Calculated properties

palladium platinum boride (PdPtB) (Pmn21)
functional: r²SCAN
optical reflectivity R at 450 nm: 44 %
optical reflectivity R at 550 nm: 48 %
optical reflectivity R at 633 nm: 47 %
optical reflectivity R at 650 nm: 47 %

La3IrZn (Fmmm)
functional: r²SCAN
optical reflectivity R at 450 nm: 52 %
optical reflectivity R at 550 nm: 60 %
optical reflectivity R at 633 nm: 62 %
optical reflectivity R at 650 nm: 63 %

RhS4 (P21/c)
functional: r2SCAN+rVV10
optical reflectivity R at 450 nm: 35 %
optical reflectivity R at 550 nm: 35 %
optical reflectivity R at 633 nm: 40 %
optical reflectivity R at 650 nm: 40 %

europium chromium arsenide (EuCr2As2) (I4/mmm)
functional: r²SCAN
optical reflectivity R at 450 nm: 36 %
optical reflectivity R at 550 nm: 35 %
optical reflectivity R at 633 nm: 36 %
optical reflectivity R at 650 nm: 38 %

Sc2Pt3In2 intermetallic (C2/m)
functional: r²SCAN
optical reflectivity R at 450 nm: 49 %
optical reflectivity R at 550 nm: 51 %
optical reflectivity R at 633 nm: 53 %
optical reflectivity R at 650 nm: 53 %

Fe2NiPt intermetallic (Pmmm)
functional: r²SCAN
optical reflectivity R at 450 nm: 58 %
optical reflectivity R at 550 nm: 64 %
optical reflectivity R at 633 nm: 61 %
optical reflectivity R at 650 nm: 60 %

DyNiGa intermetallic (Pnma)
functional: r²SCAN
optical reflectivity R at 450 nm: 47 %
optical reflectivity R at 550 nm: 54 %
optical reflectivity R at 633 nm: 56 %
optical reflectivity R at 650 nm: 56 %

LiZn13 intermetallic (Fm-3c)
functional: r²SCAN
optical reflectivity R at 450 nm: 72 %
optical reflectivity R at 550 nm: 70 %
optical reflectivity R at 633 nm: 72 %
optical reflectivity R at 650 nm: 73 %

Ca2MgPd intermetallic (P4/mmm)
functional: r²SCAN
optical reflectivity R at 450 nm: 53 %
optical reflectivity R at 550 nm: 63 %
optical reflectivity R at 633 nm: 74 %
optical reflectivity R at 650 nm: 75 %

ordered Mg0.5Zn1.5Rh (P21/m)
functional: r²SCAN
optical reflectivity R at 450 nm: 47 %
optical reflectivity R at 550 nm: 57 %
optical reflectivity R at 633 nm: 59 %
optical reflectivity R at 650 nm: 59 %

zirconium niobium germanide (ZrNbGe) (Pnma)
functional: r²SCAN
optical reflectivity R at 450 nm: 47 %
optical reflectivity R at 550 nm: 51 %
optical reflectivity R at 633 nm: 52 %
optical reflectivity R at 650 nm: 53 %

Zr3CN2 (Immm)
functional: r²SCAN
optical reflectivity R at 450 nm: 13 %
optical reflectivity R at 550 nm: 48 %
optical reflectivity R at 633 nm: 77 %
optical reflectivity R at 650 nm: 80 %

LaRh3In2 intermetallic (P6/mmm)
functional: r²SCAN
optical reflectivity R at 450 nm: 49 %
optical reflectivity R at 550 nm: 57 %
optical reflectivity R at 633 nm: 54 %
optical reflectivity R at 650 nm: 55 %

LaPd2Al2 (P4/nmm)
functional: r²SCAN
optical reflectivity R at 450 nm: 49 %
optical reflectivity R at 550 nm: 59 %
optical reflectivity R at 633 nm: 66 %
optical reflectivity R at 650 nm: 67 %

niobium sulfide (Nb3S4) (P63/m)
functional: r²SCAN
optical reflectivity R at 450 nm: 42 %
optical reflectivity R at 550 nm: 43 %
optical reflectivity R at 633 nm: 39 %
optical reflectivity R at 650 nm: 39 %

Mo3Ni (Cmmm)
functional: r²SCAN
optical reflectivity R at 450 nm: 59 %
optical reflectivity R at 550 nm: 62 %
optical reflectivity R at 633 nm: 63 %
optical reflectivity R at 650 nm: 63 %

Ti4Nb4Mo3 intermetallic (C2/m)
functional: r²SCAN
optical reflectivity R at 450 nm: 54 %
optical reflectivity R at 550 nm: 56 %
optical reflectivity R at 633 nm: 60 %
optical reflectivity R at 650 nm: 61 %

La2MgZrO (P4/mmm)
functional: r²SCAN
optical reflectivity R at 450 nm: 57 %
optical reflectivity R at 550 nm: 62 %
optical reflectivity R at 633 nm: 55 %
optical reflectivity R at 650 nm: 54 %

Zr2CrNi9 intermetallic (P4/mmm)
functional: r²SCAN
optical reflectivity R at 450 nm: 63 %
optical reflectivity R at 550 nm: 63 %
optical reflectivity R at 633 nm: 63 %
optical reflectivity R at 650 nm: 63 %

digenite (Cu9S5)
functional: r²SCAN
optical reflectivity R at 450 nm: 27 %
optical reflectivity R at 550 nm: 32 %
optical reflectivity R at 633 nm: 32 %
optical reflectivity R at 650 nm: 31 %

BaZn2Ga intermetallic (R-3m)
functional: r²SCAN
optical reflectivity R at 450 nm: 46 %
optical reflectivity R at 550 nm: 52 %
optical reflectivity R at 633 nm: 49 %
optical reflectivity R at 650 nm: 51 %

Y3Pd3Al8 intermetallic (C2/m)
functional: r²SCAN
optical reflectivity R at 450 nm: 52 %
optical reflectivity R at 550 nm: 55 %
optical reflectivity R at 633 nm: 58 %
optical reflectivity R at 650 nm: 59 %

strontium indium germanide (Sr2InGe) (P21/m)
functional: r²SCAN
optical reflectivity R at 450 nm: 46 %
optical reflectivity R at 550 nm: 45 %
optical reflectivity R at 633 nm: 44 %
optical reflectivity R at 650 nm: 43 %

ScMg2Ga6 intermetallic (P6/mmm)
functional: r²SCAN
optical reflectivity R at 450 nm: 73 %
optical reflectivity R at 550 nm: 72 %
optical reflectivity R at 633 nm: 70 %
optical reflectivity R at 650 nm: 70 %